Simulation summary

The H–H complex (H$_\text{i}$–H$_\text{i}$) in theta-Al$_2$O$_3$ (charge state 0, Cs symmetry) was studied in r²SCAN, where its d(H–H) at the defect equals 0.734 Å and its total magnetic moment (spin contribution) equals 0 μ_B. Within HSE06 at r2SCAN's lattice, interstitial H next to interstitial H in MgO (Fm-3m) (charge 0, C3v symmetry) (remark: the structure may be metastable in r2SCAN; the structure changed as it relaxed) is found to have a hydrogen–hydrogen bond distance in the defect centre (cell of 78 sites, Brillouin zone sampled at one point) of 0.800 Å. The H–H complex (H$_\text{i}$–H$_\text{i}$) in GaAs (charge 0, Cs but nearly D2d symmetry) was studied in RPBE at r2SCAN's lattice, where its hydrogen–hydrogen bond distance in the defect centre (cell of 64 sites, Brillouin zone sampled at one point) equals 0.756 Å. Interstitial H next to interstitial H in 4H-SiC (P63mc) (4H polytype, charge 0, C3v symmetry) was studied in PBEsol at r2SCAN's lattice, where its d(H–H) at the defect equals 0.779 Å. Within RPBE, the H–H complex (H$_\text{i}$–H$_\text{i}$) in 2H-MoS$_2$ (P6$_3$/mmc) (2H polytype, at the measured lattice, charge 0, Ci symmetry) is found to have a d(H–H) at the defect of 0.756 Å. The H–H complex (H$_\text{i}$–H$_\text{i}$) in 2H-WSe$_2$ (2H polytype, at the measured lattice, charge 0, Ci but nearly C2h symmetry) was studied in RPBE, where its d(H–H) at the defect equals 0.754 Å. Within PBEsol at r2SCAN's lattice, interstitial H next to interstitial H in wurtzite GaN (P63mc) (charge 0, C3v symmetry) is found to have a d(H–H) at the defect of 0.756 Å.